AlRh (Pm-3m, No. 221), sheared along [-1-11] on (112), cell otherwise free to relax / r²SCAN / distance between the Rh-Rh neighbours that the load stretches most (at 0% shear strain): 2.976 Å / distance between the Rh-Rh neighbours that the load stretches most (at 1.4% shear strain): 2.997 Å / distance between the Rh-Rh neighbours that the load stretches most (at 3.5% shear strain): 3.033 Å / distance between the Rh-Rh neighbours that the load stretches most (at 7% shear strain): 3.100 Å / distance between the Rh-Rh neighbours that the load stretches most (at 10.5% shear strain): 3.167 Å / distance between the Rh-Rh neighbours that the load stretches most (at 14% shear strain): 3.232 Å